With r2SCAN, we obtain for Li3PtGe2 (space group I41/amd) a density of 7.11 g/cc, a formation energy with respect to competing phases of -33 meV per atom, an E_coh of 3.60 eV/atom and a Fermi-level density of states of 0.23 per eV per atom.
When CuAlO2 (rhombohedral, R-3m) is measured, the density is 5.104 g/cm³ (X-ray). With r2SCAN, we obtain for 2H-copper aluminum oxide a density of 5.14 g/cc, a formation energy with respect to competing phases of -27 meV per atom and an E_coh of 5.58 eV/atom.